First-principles data

When a sheet of Ta2MoS6 is calculated with HSE06 hybrid DFT (remark: doubtful: this k-mesh is coarse for a metal), the E_vac − E_F is 6.22 eV.
We ran r2SCAN meta-GGA on a two-dimensional (2D) nanosheet of WSnSeS3 (remark: doubtful) and found that its E_vac − E_F is 5.65 eV.
We ran GGA-PBEsol on a two-dimensional (2D) nanosheet of ordered GeS1.5Te0.5 (-1.6% biaxial strain in its plane) (remark: doubtful) and found that its E_vac − E_F is 5.08 eV.
When a two-dimensional (2D) nanosheet of TiOCl is calculated with r2SCAN meta-GGA, the E_vac − E_F is 5.15 eV.
When a two-dimensional (2D) nanosheet of TaSSe is calculated with DFT-LDA (remark: doubtful), the E_vac − E_F is 5.94 eV.
We ran GGA-PBEsol on a two-dimensional (2D) nanosheet of TiS2 (+1% biaxial strain in its plane) and found that its E_vac − E_F is 5.76 eV.
When a two-dimensional (2D) nanosheet of K2O (on the lattice of Tl2O) is calculated with r2SCAN+rVV10, the E_vac − E_F is 1.86 eV.
We ran GGA-PBEsol on a two-dimensional (2D) nanosheet of Hg3Ga3Se4Te2 (remark: doubtful) and found that its E_vac − E_F is 4.98 eV.
When a two-dimensional (2D) nanosheet of WMo2ReS8 (-1% uniaxial strain along a shortest lattice vector) is calculated with GGA-PBEsol, the E_vac − E_F is 4.09 eV.
We ran PBEsol+D3(BJ) on a two-dimensional (2D) nanosheet of AgSbGa2S5 (+1% biaxial strain in its plane) (remark: doubtful: the k-mesh, or the interpolation on it, may be too coarse) and found that its E_vac − E_F is 3.90 eV.
When a two-dimensional (2D) nanosheet of NbS2 (-1% uniaxial strain in its plane, at right angles to a shortest lattice vector) is calculated with MS2, the E_vac − E_F is 5.40 eV.
When a two-dimensional (2D) nanosheet of ordered Sn0.5Ge0.5Te2 is calculated with GGA-PBEsol, the E_vac − E_F is 5.02 eV.